First-principles data

compound & system & method & remark & ¹⁷O quadrupolar coupling constant C_Q [MHz] \\
\hline
low-density a-InGaZnO4 (ρ = 5.24 g/cm³) & O atom (bonded to 2 In and 1 Ga at 1.83 to 2.18 Å), no defects, quench #5 & LAK on r2SCAN geometries & such values missed their lab check; a learned potential made the glass & 5.30 \\